Calculated properties

PBEsol ΔSCF on r²SCAN+rVV10 geometries run on clean Ge(100)-p(2×2) with buckled dimers, surface Ge atom (bonded to 3 Ge, and to C of the adsorbate; 0.6 Å below the adsorbate-free surface's top heavy atom) beside reacted Mo(CO)6 (split into C5MoO5 (on Ge) and CO (on Ge)), 0.78 nm⁻² coverage (remark: its lab check passed, but had no case like this; a 3p hole stands in for the 3d one; other products may be lower) finished: core-level Ge 3d5/2 binding energy (from the vacuum level of the adsorbate-free surface, calibrated to one measured line) = 34.36 eV, core-level Ge 3d5/2 binding-energy shift (relative to the substrate's own line) = 0.53 eV